With rev-vdW-DF2//r²SCAN+rVV10, we obtain for the removal of one surface atom as GeCl4(g) on Si₀.₅Ge₀.₅(100)-(2×1) with one H per dimer atom, at an adsorbed HCl amount of 3.3 nm⁻² (1.23 nm² surface cell) (remark: not checked against measurements; a rebuilt layer, which a real surface needn't reach; an upper bound; one random arrangement of the alloy) a removal energy (at the easiest site found, with any ligands taken from the surface) of 3.85 eV. Calculations on the removal of one surface atom as GeBr4(g) on Ge(100)-(2×1):H (one H on each dimer atom) with 6.3 H per nm² replaced by Br (1.28 nm² surface cell) with r²SCAN+rVV10 (remark: not checked against measurements; an upper bound) yield a removal energy (at the easiest site found, with any ligands taken from the surface) of 4.89 eV. Calculations on the removal of one surface atom as SiBr(g) on hexagonal 4H-SiC(112̄0), initially bare, with Br adsorbed at 1.9 per nm² (1.07 nm² surface cell) with rev-vdW-DF2//r²SCAN+rVV10 (remark: not checked against measurements; an upper bound) yield a removal energy (at the easiest site found, with any ligands taken from the surface) of 8.31 eV. Calculations on the removal of one surface atom as SiCl4(g) on OH-terminated Si(111) (one OH per top Si) with 5.2 OH per nm² replaced by Cl (1.15 nm² surface cell) with rev-vdW-DF2//r²SCAN+rVV10 (remark: not checked against measurements; an upper bound) yield a removal energy (at the easiest site found, with any ligands taken from the surface) of 6.10 eV.